Simulation summary

formula & space group & system & theory & remark & result \\
\hline
PrB$_2$O$_4$Cl & P-1 & - & DFT-r2SCAN & - & lattice vibrational free energy at 50 K 99 meV atom⁻¹; lattice vibrational free energy at 100 K 97 meV atom⁻¹; lattice vibrational free energy at 200 K 88 meV atom⁻¹; lattice vibrational free energy at 298 K 73 meV atom⁻¹; lattice vibrational free energy at 600 K -6 meV atom⁻¹; lattice vibrational free energy at 1000 K -159 meV atom⁻¹ \\
wurtzite-stannite Cu$_2$CdSiS$_4$ & - & - & r2SCAN+SOC & - & intrinsic carrier density at 900 K 8.8e+15 cm⁻³ \\
CaCrO(PO$_4$) & C2/c & evaluated at temperature T = 300 K & r2SCAN+U & - & a-axis κ$_{ph}$ within one 100 nm crystallite 2.9 W/m-K; lattice thermal conductivity along the b axis within a single 100 nm grain 3.3 W/m-K; lattice thermal conductivity κ$_L$ of an individual 100 nm crystallite along the c axis 3.1 W/m-K \\
Ba$_3$SrSi$_8$O$_8$N$_8$ & P1 & - & DFT-r2SCAN & - & Fröhlich polaron constant α of conduction electrons 4.51; polaron binding energy for electrons 247 meV; hole Fröhlich coupling constant 7.50; effective longitudinal optical phonon frequency 52 meV \\
Na$_3$SrB$_5$O$_{10}$ & P-1 & - & DFT-HSE06 & - & high-frequency dielectric constant 2.37; refraction index 1.54; optical anisotropy Δn 0.046; R (below E$_g$) 0.045; electronic dipole polarizability 16.6 Å³ per formula unit \\
Cd$_2$Zn$_2$Te$_3$Se & C2 & - & r2SCAN+rVV10 and r2SCAN & - & effective e$_{33}$ along the optimum direction 0.08 C m⁻²; longitudinal piezoelectric d constant maximised over direction 1.4 pC/N; maximum piezoelectric strain constant in shear 2.5 pC/N; magnitude of the hydrostatic piezoelectric strain constant 0.3 pC/N; max. longitudinal piezo voltage constant g 15.3 mV m/N; maximum k_t² 0.1 % \\
BaBi2F12 & P1 & - & r2SCAN and r2SCAN+rVV10 & - & static dielectric constant κ 7.2 \\
Ba2Ca2As2O & I4/mmm & at 300 K & r2SCAN+rVV10 & - & a-axis κ$_{ph}$ within one 100 nm crystallite 3.0 W/m-K; lattice thermal conductivity along the b axis within a single 100 nm grain 3.0 W/m-K; lattice thermal conductivity κ$_L$ of an individual 100 nm crystallite along the c axis 1.1 W/m-K \\
YNbN$_2$ & P6$_3$/mmc & - & DFT-r2SCAN & - & theoretical minimum vertical gap between the valence and conduction bands 0.43 eV \\
CsAl(NH$_2$)$_4$ & P4/n & positive charge carriers (holes) & HSE06+SOC & The holes are so heavy that they may hop rather than move in bands, which the calculation assumes & absolute Seebeck coefficient S(T = 300 K) at doping level N = 1e+18 cm⁻³ 776 uV/K; absolute Seebeck coefficient S(T = 300 K) at doping level N = 1e+19 cm⁻³ 578 uV/K; absolute Seebeck coefficient S(T = 300 K) at doping level N = 1e+20 cm⁻³ 379 uV/K; absolute Seebeck coefficient S(T = 300 K) at doping level N = 1e+21 cm⁻³ 181 uV/K \\
α-ZrI$_2$ & P2$_1$/m & n-type conduction & HSE06+SOC & - & maximum S²σ/τ at 300 K 23 ×10¹⁰ W/(m K² s); maximum S²σ/τ at 600 K 43 ×10¹⁰ W/(m K² s); maximum S²σ/τ at 900 K 51 ×10¹⁰ W/(m K² s) \\
CdZr$_4$(PO$_4$)$_6$ & R-3 & positive charge carriers (holes) & r2SCAN+SOC & - & absolute Seebeck coefficient S(T = 300 K) at doping level N = 1e+18 cm⁻³ 627 uV/K; absolute Seebeck coefficient S(T = 300 K) at doping level N = 1e+19 cm⁻³ 428 uV/K; absolute Seebeck coefficient S(T = 300 K) at doping level N = 1e+20 cm⁻³ 231 uV/K; absolute Seebeck coefficient S(T = 300 K) at doping level N = 1e+21 cm⁻³ 47 uV/K \\
ferroelectric LiTaO$_3$ & R3c & - & DFT-r2SCAN & - & α$_V$/3 at 1000 K 14.1 ppm/K \\
La3InSe6 & Cmc21 & - & r2SCAN+rVV10 and r2SCAN & signs depend on the cell's orientation & piezoelectric constant e$_{15}$ 0.06 C m⁻²; piezoelectric constant e$_{24}$ 0.02 C m⁻²; piezoelectric constant e$_{31}$ -0.01 C m⁻²; piezoelectric constant e$_{32}$ -0.07 C m⁻²; piezoelectric constant e$_{33}$ 0.05 C m⁻² \\
NiPSe3 & C2/m & - & r2SCAN+rVV10 and PBEsol+U & - & static dielectric constant κ 11.8 \\
MgZn3O4 & Cm & - & DFT-r2SCAN & signs depend on the cell's orientation & piezoelectric constant e$_{11}$ -0.62 C m⁻²; piezoelectric constant e$_{12}$ 0.57 C m⁻²; piezoelectric constant e$_{13}$ -0.04 C m⁻²; piezoelectric constant e$_{15}$ -0.86 C m⁻²; piezoelectric constant e$_{24}$ 0.22 C m⁻²; piezoelectric constant e$_{26}$ 0.43 C m⁻² \\
Al$_6$C$_3$N$_2$ & R-3m & - & DFT-r2SCAN & - & average phonon frequency ⟨ω⟩ 487 cm^-1; T$_D$ derived from the average phonon frequency 934 K; largest gap in the phonon spectrum 0 cm^-1; zero-point vibrational energy 90.5 meV atom⁻¹; isochoric specific heat capacity (298 K) 0.783 J/g·K \\
BaAu$_2$GeSe$_2$S$_2$ & C2 & - & r2SCAN+rVV10 & without LO-TO splitting & highest optical phonon frequency at Γ 365 cm^-1 \\
beta-CdP$_2$ & P4$_3$2$_1$2 & evaluated at temperature T = 600 K & DFT-r2SCAN & - & lattice thermal conductivity κ$_L$ in the a direction 4.1 W/m-K; LTC along the b-axis 4.1 W/m-K; lattice part of the thermal conductivity along c 3.4 W/m-K \\
LaBi3 & I4/mmm & La 3d core level, reference: fcc lanthanum, in space group 225 & DFT-r2SCAN & - & core-electron binding energy shift (ΔCEBE) -0.12 eV; initial-state term of the binding energy shift ΔE$_B$ 0.03 eV; screening contribution to ΔE$_B$ -0.15 eV \\
Cs2PdI2Br4 & I4/mmm & conduction electrons & HSE06+SOC & - & maximum power factor per unit relaxation time (PF/τ) for Seebeck magnitudes ≥ 100 μV/K at 300 K 12 ×10¹⁰ W/(m K² s) \\
MgAl$_2$Se$_4$ & I-42m & evaluated at temperature T = 600 K & r2SCAN+rVV10 & - & ω at 50% κ$_{ph}$ accumulation 53 cm^-1; ω at 90% κ$_{ph}$ accumulation 110 cm^-1 \\
BaB2S6 & Cmce & at 600 K & DFT-r2SCAN & - & median speed of the phonons responsible for heat conduction along the easiest heat-flow direction 1.6 km s⁻¹; median phonon scattering time for heat-carrying modes in the direction of best heat conduction 1.1 ps \\
Zn2Sn2Sb3P & C2 & - & r2SCAN+SOC & The undoped crystal's own electrons and holes change the coefficient by 10 μV/K or more up to 10¹⁹ per cm³ at 600 K and up to 10¹⁹ at 900 K, and the second set's often at heavier doping and lower temperature too. Those values, of which some even have their sign reversed, hang on the gap, and on giving electrons and holes the same relaxation time. r2SCAN usually makes a gap too narrow. HSE06 gives these bands a gap of 0.55 eV & intrinsic Seebeck coefficient along the least conductive principal axis at 300 K -354 uV/K; intrinsic Seebeck coefficient along the least conductive principal axis at 600 K -203 uV/K; intrinsic Seebeck coefficient along the least conductive principal axis at 900 K -146 uV/K \\